Calculated properties

- Pt13V8O42 (C2/m): r²SCAN+U (remark: the magnetic order is undecided) maximum on-site magnetic moment 0.88 Bohr magnetons, magnetisation μ_0M 0.07 T, energy by which FM order is favored over the best competing order -1 meV per magnetic atom
- TiMoC2 (P21/c): DFT (r2SCAN) computed bandgap energy 0.00 eV
- Sc4C3 (I-43d): r²SCAN+rVV10 mean atomic volume 13.2 A^3/atom
- Sn2BiSb4 (R-3m): DFT (r2SCAN) v_F (rms) 12.83 10⁵ m/s, plasma frequency for light polarized along a 8.38 eV, b-axis plasma frequency 8.38 eV, plasma frequency ω_p along c 8.60 eV
- MgAl2GeSe2 (I-4m2): hybrid DFT (HSE06) computed bandgap energy 1.45 eV
- TaNb5AlSn (Pmm2): DFT (r2SCAN) net magnetization 0.00 μB/atom
- Hg2MoO4 (P21/c): r²SCAN with independent particles and HSE06's gap, where absorption reaches 1 per μm (remark: by direct transitions alone, 0.08 eV above the indirect gap) threshold energy hν for an absorption coefficient of 1 per micron 3.54 eV
- InCr2Te4 (Fd-3m): phonons alone in PBEsol, with the spins held in order, at 300 K phonon contribution to the electrical resistivity at 300 K 100.14 μΩ·cm, electron mean free path due to electron-phonon scattering at 300 K 5.8 nm
- Zr2TaBeB5 (P3m1): DFT (r2SCAN) D_calc 7.73 g/cm³, decomposition energy (negative if stable) 47 meV per atom, atomisation energy per atom 6.91 eV atom⁻¹, density of states at the Fermi level 0.10 per eV per atom
- Rb3Ge2Br7 (P21/c): the Bethe-Salpeter equation (on r²SCAN's bands) BSE-calculated electron–hole binding energy of the lowest-lying spin-singlet exciton 0.713 eV, singlet–triplet exchange splitting of the lowest exciton 568.0 meV, f_osc (first bright exciton, optimal polarization) 6.2 per nm³, total oscillator strength of the lowest bright exciton 2.07 per nm³, E(first non-dark singlet) − E(S_1) 158 meV, E(first bright exciton) − E(S_1) 158 meV
- 2H-WTe2 (P63/mmc), temperature: 300: Boltzmann equation in r²SCAN+rVV10 (remark: relaxed again to a c axis 7% shorter than its try's) mean κ_lat at T = 300 K obtained by solving the phonon Boltzmann equation with r2SCAN force constants 18.25 W/m·K, r2SCAN BTE phonon thermal conductivity κ_ph in the direction of poorest heat conduction at 300 K 2.34 W/m·K, lattice thermal conductivity anisotropy ratio κ_max/κ_min at 300 K (BTE, r2SCAN) 11.18, average frequency-normalised phonon linewidth at 300 K (Boltzmann transport, r2SCAN) 0.30 %, relative coherence contribution to the lattice thermal conductivity at 300 K (BTE, r2SCAN) 0.00 %
- CdIr2Se4 (Fd-3m), temperature: 300, grain: 50: hybrid DFT (HSE06) c-axis lattice thermal conductivity at 300 K from the Boltzmann transport equation with HSE06 18.78 W/m·K, fraction of bulk lattice thermal conductivity retained at a grain size of 50 nm at 300 K (HSE06) 25 %
- Ba3O2Te (Pmmn): Meep, on r²SCAN+rVV10 with the gap of HSE06 wire-grid polarisation extinction ratio for 193 nm light 37.1 dB, TM transmittance of the wire-grid polarizer at 193 nm 27 %
- Y2AsBr2 (R-3m): vdW-DF3-opt2 mean atomic volume 27.4 A^3/atom
- Ru2TiGe (Fm-3m), (331) surface: DFT (r2SCAN) specific surface energy 2.74 J m-2
- HfZr2Ta2O11 (Pnna): DFT (r2SCAN) net magnetization 0.00 μB/atom
- MnPd3O8 (R-3m): hybrid DFT (HSE06) computed min. direct gap 3.21 eV, computed band gap with SOC 3.20 eV, D_calc 5.65 g/cm³, decomposition energy (negative if stable) 127 meV per atom
- Y3C (Immm), (013) surface: r²SCAN+rVV10 E_vac − E_F 3.60 eV
- Tb3HfS6 (P21/m): r²SCAN+rVV10 (remark: 4f moments left out) net magnetization 0.00 μB/atom
- K2Se5 (P212121): hybrid DFT (HSE06) computed bandgap energy 1.59 eV
- SnMoO4 (C2/c): r²SCAN+U D_calc 5.09 g/cm³, decomposition energy (negative if stable) 250 meV per atom
- YCo4Sn3Sb9 (R3), temperature: 300, bands: hse06, carriers: electrons, doping: 19: AMSET without the carriers' screening of phonons (r²SCAN's bands fitted to HSE06's, with spin-orbit coupling) AMSET electron drift mobility at T = 300 K 149 cm2/V·s, AMSET-calculated n-type mobility at 300 K along the axis with the second-highest mobility 136 cm2/V·s, polar optical phonon (POP) fraction of intrinsic electron scattering at 300 K 93 %, inverse electron lifetime due to polar phonons in the impurity-free crystal at 300 K 30.1 per ps, electron mobility at n = 10¹⁹ cm⁻³ and 300 K (AMSET) 134 cm2/V·s, electron conductivity σ_n at 300 K (10¹⁹ electrons/cm³, AMSET) 215 S/cm
- MgZnTe2 (R3m): r²SCAN+rVV10 D_calc 4.66 g/cm³, decomposition energy (negative if stable) 24 meV per atom, atomisation energy per atom 2.88 eV atom⁻¹
- La3Lu5Pd4 (Pm): DFT (r2SCAN) mean atomic volume 25.6 A^3/atom